Simulation summary

Task: estimate the r2SCAN ΔSCF on HSE06 geometries result for a Si atom (bonded to 3 O at 1.62 to 1.65 Å and 1 Ga at 2.48 Å; 1.7 Å from the defect's centre; 1.7 Å into the amorphous SiO2 from the interface at the Ga face (0001) of GaN) at an O vacancy (charge 0; 0.7 Å into the amorphous SiO2 from the interface at the Ga face (0001) of GaN) in a stack of SiO2 on the polar faces of GaN (remark: atoms' shifts narrowly missed their lab check; one small model of the interface; the frozen core made Si's shifts 12% too large in test molecules).
Answer: Si 2p CLS vs. mean BE inside defect-free a-SiO2 -1.58 eV